At the harmonic transition-state theory on rev-vdW-DF2 level, the reaction Si2H6* → 2 SiH3* on Si-terminated tetragonal WSi2(112) precovered with 8.0 Cl per nm² (1.24 nm² cell) (remark: this method missed its lab check on clean surfaces' barriers; the surface itself rearranges; the layer has a lower arrangement that the search missed; may include a further rebuilding of the surface; no saddle, and the path may rise further) shows a log10 of the forward rate constant in s⁻¹ (200 °C) of -15.8, a log10 of the forward rate constant in s⁻¹ (300 °C) of -10.5 and a log10 of the forward rate constant in s⁻¹ (400 °C) of -6.8.
According to PBEsol on r²SCAN geometries, the Au_Ta defect in Ta4N3 (I4/mmm, tetragonal) (vacancy-ordered rock-salt structure, the lowest of the inequivalent sites) (remark: not checked against measurements) has a solution energy (against bulk Au and bulk Ta) of 3.48 eV.
According to harmonic transition-state theory on RPBE//rev-vdW-DF2, the reaction Ni(tmeda)Cl2* → Ni(CH3N(CH3)CH2CHN(CH3)CH3)Cl2* + H* on Al/Ni-terminated NiAl(110) precovered with 5.5 C2H5 per nm² (1.64 nm² cell, tmeda: tetramethylethylenediamine) (remark: the layer has a lower arrangement that the search missed; the layer rearranges into a higher form than its reference, and a lower one may exist; the search may have missed a lower arrangement of the layer; the barrier may be too low, as DFT didn't follow the whole path; only an estimate, as no saddle converged; may be too fast, as any rise to the separated fragments isn't counted; may be bound too weakly, as this method favours another spin) has a log10 of the reaction probability per collision from the gas (300 °C, if the layer doesn't block it) of -37.7.
At the r²SCAN on r²SCAN+rVV10 geometries level, a surface Mo atom (bonded to H and 10 Mo, and to Si of the adsorbate; level with the adsorbate-free surface's top heavy atom; one of 2 alike) beside intact adsorbed SiH3 on clean Mo(110) (coverage 0.89 per nm²) (remark: at best metastable, as a reacted form is lower) shows a Bader charge of Mo (ground state) of 0.13 e and a Bader charge of Mo (with the core hole, counting its charge) of -0.35 e.